Computed values

formula; symmetry; case; theory; remark; ω_max(Γ) [cm-1]
BaRh; P6_3/mmc; -; HSE06; without LO-TO splitting; 298
Sr2Li2CoO2S2; I4/mmm; +1.5% uniaxial strain along [001], other dimensions held; PBEsol; without LO-TO splitting; 566